{"compound": "Bi2Ru2O7", "space_group": "Fd-3m", "system": "-0.5% biaxial strain in the (110) plane", "method": "LDA", "strain energy E_s [meV/atom]": 0.794, "direction-averaged in-plane stress σ_ip (positive for tension) [GPa]": -1.937}
{"compound": "V3MoO6", "space_group": "R3", "system": "+0.8% biaxial strain in the (0001) plane", "method": "PET-OMat-S (machine-learned potential)", "strain energy E_s [meV/atom]": 1.236, "direction-averaged in-plane stress σ_ip (positive for tension) [GPa]": 2.213}
{"compound": "SrCaZr2O6", "space_group": "Fm-3m", "method": "PBEsol", "modulus of rigidity (Hill average) [GPa]": 91.05, "polycrystalline Young's modulus (Hill) [GPa]": 230.8, "C11 [GPa]": 348.0, "C12 [GPa]": 74.47, "C44 [GPa]": 68.97}
{"compound": "TaPt3", "space_group": "Pm-3m", "method": "LDA", "remark": "without LO-TO splitting", "highest Γ-point phonon frequency [cm⁻¹]": 166}
{"compound": "pre-perovskite lead(II) titanate", "method": "HSE06", "calculated E_gap [eV]": 3.50}
{"compound": "B2 caesium chloride", "system": "(001)-plane biaxial strain: -0.75%", "method": "PBEsol", "strain energy E_s [meV/atom]": 0.622, "direction-averaged in-plane stress σ_ip (positive for tension) [GPa]": -0.324}
{"compound": "Ge2C3", "space_group": "R3m", "method": "r²SCAN+rVV10", "near-Fermi-level density of states (DOS, window half-width ≈ 0.2 eV) [states/eV per atom]": 0.119}
{"compound": "MoSSe", "system": "two-dimensional (2D) nanosheet, +2% in-plane biaxial strain", "method": "Stillinger-Weber (force field)", "remark": "without LO-TO splitting", "highest Γ-point phonon frequency [cm⁻¹]": 489}